formula	space group	functional	volume [Å³ per atom]
rhombohedral VW6O12	R3	r2SCANh	13
trigonal Mg2In4Se3S5	P3m1	r2SCAN+rVV10	25
tetragonal Ru4OsGa5Al5	I4	r2SCAN	14
rhombohedral KZr5N6	R-3m	r2SCAN	13